{"formula": "gas-phase reaction AgI → Ag + I", "xc": "PBE0-D3(BJ)", "Ag-I distance to the leaving ligand in the reactant [Å]": 2.561, "total Wiberg-Mayer bond order to the leaving ligand": 0.81, "relaxed force constant of the bond that breaks [N/m]": 139, "Bader charge on the leaving ligand in the reactant [e]": -0.39, "electronic dissociation energy to unrelaxed fragments [kJ/mol]": 258}